Calculations on an O atom (bonded to 2 In and 2 Ga; 3.02 Å from the defect) at an O vacancy (charge +2; the missing O was bonded to 1 In and 2 Ga; nearest metals Ga at 1.8 Å, In at 2.1 Å, Ga at 2.6 Å, Ga at 3.2 Å and In at 3.3 Å) in amorphous In-Ga oxide (In:Ga = 1:2) with HSE06 on r2SCAN geometries (remark: such values missed their lab check; a learned potential made the glass; includes a lasting rearrangement of the glass; the sign means little, as η is near 1) yield a ¹⁷O C_Q of -1.66 MHz. Calculations on an O atom (bonded to 3 Ga; 2.52 Å from the defect) at interstitial H (charge -1; as H on metal; nearest metals Zn at 1.7 Å, Ga at 1.7 Å, Ga at 2.8 Å, Ga at 3.0 Å and Ga at 3.4 Å) in amorphous gallium-zinc oxide (2:1 Ga:Zn) with HSE06 on r2SCAN geometries (remark: such values missed their lab check; a learned potential made the glass; usually not the lowest form at this charge) yield a ¹⁷O C_Q of 4.40 MHz. Calculations on an O atom (bonded to 2 In and 1 Ga; 2.24 Å from the defect) at an O vacancy (charge +2; the missing O was bonded to 3 In; nearest metals In at 1.8 Å, In at 2.4 Å, In at 2.5 Å, In at 3.2 Å and In at 3.3 Å) in amorphous In-Ga-Zn-O (In:Ga:Zn = 10:1:1) with r²SCAN (remark: such values missed their lab check; a learned potential made the glass) yield a ¹⁷O C_Q of 5.53 MHz and an asymmetry parameter η of the electric field gradient tensor of 0.51. With LAK on r2SCAN geometries, we obtain for an O atom (bonded to 2 Ga and 1 Zn; 3.71 Å from the defect) at interstitial H (charge +1; as a hydroxyl; nearest metals Ga at 2.3 Å, Ga at 2.6 Å, In at 2.7 Å, Ga at 2.8 Å and In at 3.0 Å) in amorphous In-Ga-Zn-O (In:Ga:Zn = 1:2:1) (remark: such values missed their lab check; a learned potential made the glass) a ¹⁷O C_Q of 4.84 MHz. Calculations on an O atom (neighbours Ga at 1.84 Å (which has 4 O), Zn at 1.94 Å (4 O), Zn at 1.98 Å (3 O), Zn at 2.30 Å (4 O); 2.55 Å from the defect) at interstitial H (charge -1; as H on metal; nearest metals Zn at 1.7 Å, Zn at 1.7 Å, Ga at 2.9 Å, Zn at 3.1 Å and Ga at 3.4 Å) in amorphous In-Ga-Zn oxide (In:Ga:Zn = 1:3:6) with HSE06 on r2SCAN geometries (remark: such values missed their lab check; a learned potential made the glass; usually not the lowest form at this charge) yield a ¹⁷O C_Q of -3.26 MHz and an asymmetry parameter η of the electric field gradient tensor of 0.89. Calculations on an O atom (bonded to 3 In and 1 Zn; 2.60 Å from the defect) at interstitial H (charge -1; as a hydroxyl; nearest metals Zn at 2.6 Å, In at 2.8 Å, Ga at 2.8 Å, In at 2.8 Å and Zn at 2.9 Å) in amorphous In-Ga-Zn-O (In:Ga:Zn = 3:1:2) with HSE06 on r2SCAN geometries (remark: such values missed their lab check; a learned potential made the glass; it may ionize in a larger cell; metals trap two of the electrons, and in HSE06 such forms are almost never as stable as charge +1) yield a ¹⁷O C_Q of -2.01 MHz. With r2SCAN with semicore states, we obtain for an O atom (bonded to 1 In and 3 Zn at 2.02 to 2.23 Å) in amorphous indium-zinc oxide (1:1 In:Zn) (defect-free, melt-quenched sample 6) (remark: such values missed their lab check; a learned potential made the glass) a ¹⁷O C_Q of 3.17 MHz. With r2SCAN with semicore states, we obtain for an O atom (bonded to 3 Ga at 1.83 to 2.08 Å) in amorphous Ga2O3 (defect-free, melt-quenched sample 8) (remark: such values missed their lab check; a learned potential made the glass; the sign means little, as η is near 1) a ¹⁷O C_Q of -5.27 MHz. Calculations on an O atom (bonded to 1 Ga and 3 Zn; 2.55 Å from the defect) at an O vacancy holding one H (charge +1; as H on metal; the missing O was bonded to 2 Ga and 1 Zn; nearest metals Zn at 1.9 Å, Ga at 2.0 Å, Ga at 2.4 Å, Zn at 3.2 Å and Ga at 3.3 Å) in amorphous gallium-zinc oxide (1:2 Ga:Zn) with LAK on r2SCAN geometries (remark: such values missed their lab check; a learned potential made the glass) yield a ¹⁷O C_Q of 3.32 MHz. Calculations on an O atom (bonded to 4 Zn at 1.90 to 2.01 Å) in amorphous In-Zn oxide (In:Zn = 1:5) (defect-free, quenched sample 6) with LAK on r2SCAN geometries (remark: such values missed their lab check; a learned potential made the glass) yield a ¹⁷O C_Q of 0.91 MHz. With HSE06 on r2SCAN geometries, we obtain for an O atom (bonded to 2 In and 2 Ga; 3.38 Å from the defect) at interstitial H (charge +1; as a hydroxyl; nearest metals Ga at 2.6 Å, Ga at 2.6 Å, In at 2.7 Å, Zn at 2.8 Å and Ga at 2.8 Å) in amorphous In-Ga-Zn-O (In:Ga:Zn = 2:3:1) (remark: such values missed their lab check; a learned potential made the glass; includes a lasting rearrangement of the glass) a ¹⁷O C_Q of -3.95 MHz. With HSE06 on r2SCAN geometries, we obtain for an O atom (bonded to 3 Ga; 2.97 Å from the defect) at an O vacancy holding one H (charge -1; as H on metal; the missing O was bonded to 3 Ga; nearest metals Ga at 1.6 Å, Ga at 1.8 Å, Ga at 2.5 Å, Ga at 3.4 Å and Ga at 3.6 Å) in amorphous indium-gallium oxide (1:5 In:Ga) (remark: such values missed their lab check; a learned potential made the glass; metals trap two of the electrons, and in HSE06 such forms are almost never as stable as charge +1) a ¹⁷O C_Q of 5.18 MHz.